- Sc₂BeBC₂ (Imm2): r²SCAN formation enthalpy -0.6 eV atom⁻¹
- CuGaSi₂As₄ (I4̄): HSE06 computed E_g^dir 1.29 eV, ρ 4.80 g/cm³